| Crystal | Space group | Functional | Remark | Transverse wave speed c_T in a polycrystalline solid [km/s] | θ_D^el [K] |
|---|---|---|---|---|---|
| Be2Zn2Te3Se | C2 | PET-MAD-S 1.6 (machine-learned potential) | - | 2.523 | 289.1 |
| Ge5Si7 | P3m1, no. 156 | PBEsol | - | 3.967 | 473.0 |
| HgMgZn2SeTe3 | Pm | MACE-MPA-0 (machine-learned potential) | - | 1.738 | 184.4 |
| B2CoPd | Amm2, no. 38 | HSE06 | - | 3.307 | 532.9 |
| ordered Mg0.5Cd0.5F2 | I41md, no. 109 | PET-MAD-S 1.6 (machine-learned potential) | - | 2.478 | 353.5 |
| Ga2HfPt | Cmcm, no. 63 | HSE06 | - | 2.333 | 304.3 |
| Mg4SnS5 | Immm | PBEsol | - | 3.662 | 454.4 |
| BaCaP2Zn | Cmc21, no. 36 | PBEsol | - | 2.811 | 321.9 |
| Cr6SiZn | P4/mmm, no. 123 | PBEsol | doubtful | 3.310 | 481.8 |
| CsI4K2Na | P2/m, no. 10 | HISS | - | 1.303 | 120.8 |
| Al2C3GaZr6 | C2/m, no. 12 | PET-OMAD-S (machine-learned potential) | - | 3.564 | 459.5 |
| Cd2Zn4SeS5 | P1 | Stillinger-Weber (force field) | - | 2.676 | 317.9 |
| Mg2Nb2O7 | C2/m, no. 12 | PBEsol | - | 2.921 | 411.5 |
| Sr3CaO4 | P-43m | rigid-ion Morse (force field) | - | 1.304 | 158.1 |
| Cd4MgSSe4 | Imm2, no. 44 | PBEsol | - | 1.764 | 197.3 |
| B4GaN3P2 | Imm2, no. 44 | GFN1-xTB (tight binding) | - | 3.610 | 568.0 |